Simulation summary

Cd₃SeTe₂ [Cc, no. 9] was studied in derived from HSE06 and from an estimate of the branch point (r2SCAN+rVV10), where its shifted branch-point energy relative to the valence band maximum equals 1.190 eV.

Within derived from HSE06 and from an estimate of the branch point (r2SCAN+rVV10), F₃InMg [Pm-3m, no. 221] is found to have a shifted branch-point energy relative to the valence band maximum of 1.390 eV.

Within derived from HSE06 and from an estimate of the branch point (r2SCAN+rVV10), InSeS [P21/c] is found to have a shifted branch-point energy relative to the valence band maximum of 0.92 eV.

Cd₅F₆Te₃Tl₂ [I-4m2, no. 119] was studied in derived from HSE06 and from an estimate of the branch point (r2SCAN+rVV10), where its shifted branch-point energy relative to the valence band maximum equals 0.91 eV.

Within derived from HSE06 and from an estimate of the branch point (r2SCAN+rVV10), In2BrCl [Pmc21] is found to have a shifted branch-point energy relative to the valence band maximum of 0.41 eV.

Within derived from HSE06 and from an estimate of the branch point (r2SCAN+rVV10), Ca₂Cd₁₂F₁₇Te₉Tl₇ [P-4m2, no. 115] is found to have a shifted branch-point energy relative to the valence band maximum of 0.46 eV.

AsBaCdF [P4/nmm, no. 129] was studied in derived from HSE06 and from an estimate of the branch point (r2SCAN+rVV10), where its shifted branch-point energy relative to the valence band maximum equals 0.1 eV.